Computed values

compound	space group	system	method	net magnetic moment μ [μB/atom]
CsPrCdSe₃	Cmcm, orthorhombic	-	DFT (PBEsol)	0.33
NbCo2Te3	P21/m	sheet, 2 layers	HSE06 hybrid DFT	0.50
CoPt₃Ni₃	R3m, rhombohedral	-	DFT-LDA	0.65
Mg₂FeGa₃	P6₃/mmc, hexagonal	-	DFT-LDA	0.14